{"compound": "ordered Ti5Ge1.5Si1.5", "space_group": "Amm2, no. 38", "method": "DFT (PBEsol)", "electronic DOS in a window of about ±0.4 eV centered on the Fermi energy [states/eV per atom]": 0.715}
{"compound": "HfZrO", "space_group": "P2/m", "method": "r2SCAN meta-GGA", "electronic DOS in a window of about ±0.4 eV centered on the Fermi energy [states/eV per atom]": 0.386, "Hill shear modulus [GPa]": 110.9, "Hill-averaged Young's modulus [GPa]": 274.4, "energy of mixing ΔE_mix (reference states: Zr2O and Hf2O, both in space group Pnnm) [meV/atom]": 3.596, "Poisson's ratio νH in the Hill approximation": 0.237, "polycrystalline longitudinal sound velocity [km s⁻¹]": 5.629}
{"compound": "BaMnP", "space_group": "P4/nmm", "method": "BEEF-vdW", "electronic DOS in a window of about ±0.4 eV centered on the Fermi energy [states/eV per atom]": 0.732, "electron spin polarization in an energy window around EF [%]": -24.05, "maximum local spin moment [Bohr magnetons]": 1.579}
{"compound": "FeRh4Co", "space_group": "Pmmm, no. 47", "method": "r2SCAN meta-GGA", "electronic DOS in a window of about ±0.4 eV centered on the Fermi energy [states/eV per atom]": 1.087, "electron spin polarization in an energy window around EF [%]": -1.43, "maximum local spin moment [Bohr magnetons]": 3.228}
{"compound": "Pd3Ni7", "space_group": "P-6m2, no. 187", "system": "Fe_Ni (site 2 of 4), 14.3% Fe doping", "method": "TPSS", "electronic DOS in a window of about ±0.4 eV centered on the Fermi energy [states/eV per atom]": 1.419, "electron spin polarization in an energy window around EF [%]": -56.14, "total spin magnetic moment of the cell [Bohr magnetons]": 7.348, "maximum local spin moment [Bohr magnetons]": 2.644}
{"compound": "WMo2SnS8", "space_group": "P3m1, no. 156", "system": "Vac_S× (site 3 of 8), calculated in a cell of 36 atoms", "method": "rVV10", "remark": "doubtful: the cells may differ in a second way, such as a distortion that only some of them made, so their differences needn't come from the stated change", "electronic DOS in a window of about ±0.4 eV centered on the Fermi energy [states/eV per atom]": 0.059}
{"compound": "BaRhIrSn2", "space_group": "P4/nmm, no. 129", "system": "Sn_Rh×, calculated in a cell of 30 atoms", "method": "r2SCAN meta-GGA", "electronic DOS in a window of about ±0.4 eV centered on the Fermi energy [states/eV per atom]": 0.607}
{"compound": "güggenite (MgCu2O3)", "system": "F_O (5-fold site), 8.33% F doping", "method": "DFT-LDA", "electronic DOS in a window of about ±0.4 eV centered on the Fermi energy [states/eV per atom]": 0.385}
{"compound": "NaCd4As3", "space_group": "R-3m, no. 166", "system": "Al_Cd (3-fold site), 1 out of 16", "method": "DFT (PBEsol)", "electronic DOS in a window of about ±0.4 eV centered on the Fermi energy [states/eV per atom]": 0.139}
{"compound": "RhAg3Zn4", "space_group": "P4/mmm, no. 123", "system": "Vac_Zn× (next to 8 Ag and 6 Zn), calculated in a cell of 32 atoms", "method": "DFT (PBEsol)", "electronic DOS in a window of about ±0.4 eV centered on the Fermi energy [states/eV per atom]": 0.270}
{"compound": "Hf5Ga2C3", "space_group": "P-1", "system": "neutral Hf vacancy (site 3 of 3), 30-atom cell", "method": "DFT (PBEsol)", "electronic DOS in a window of about ±0.4 eV centered on the Fermi energy [states/eV per atom]": 0.310}
{"compound": "Y5Ge3", "space_group": "P63/mcm, no. 193", "system": "Co_Ge, 8.33% Co doping", "method": "r2SCAN+SOC", "electronic DOS in a window of about ±0.4 eV centered on the Fermi energy [states/eV per atom]": 0.595}
{"compound": "ScHf3Te8", "space_group": "C2/m, no. 12", "system": "N_i×, calculated in a cell of 24 atoms", "method": "r2SCAN+rVV10", "electronic DOS in a window of about ±0.4 eV centered on the Fermi energy [states/eV per atom]": 0.357}
{"compound": "Hf3Sb", "space_group": "P1, no. 1", "system": "Bi_Sb, 1 out of 8", "method": "DFT (PBEsol)", "electronic DOS in a window of about ±0.4 eV centered on the Fermi energy [states/eV per atom]": 0.708}
{"compound": "ScHf5N6", "space_group": "C2/m, no. 12", "system": "P_N (site 1 of 2), 1 out of 18", "method": "DFT (PBEsol)", "electronic DOS in a window of about ±0.4 eV centered on the Fermi energy [states/eV per atom]": 0.297}
{"compound": "kingstonite (Rh3S4)", "system": "Vac_Rh× (site 2 of 4), calculated in a cell of 42 atoms", "method": "HSE06 hybrid DFT", "electronic DOS in a window of about ±0.4 eV centered on the Fermi energy [states/eV per atom]": 0.250}